## bare Ru(0001) versus hydroxylated monoclinic ZrO2(-111), with 4.5 bridging OH per nm², initial uptake of bis(ethylcyclopentadienyl)ruthenium after the inhibitor butylphosphonic acid (100 Pa; a layer with a one-molecule gap in each cell wherever it stays), precursor at 10 Pa
transition-state theory on r2SCAN+rVV10 (no better than guessing on published processes) results
remark: this method missed its lab check on sticking probabilities; first steps on ideal surfaces, not a film's selectivity; this approach missed its lab check on selectivity; uptake on Ru(0001) is rough; uptake on ZrO2 is rough
log10 of the uptake selectivity for Ru(0001) over ZrO2 (ratio of rates) at 150 °C: 10.5
log10 of the uptake selectivity for Ru(0001) over ZrO2 (ratio of rates) at 250 °C: 8.5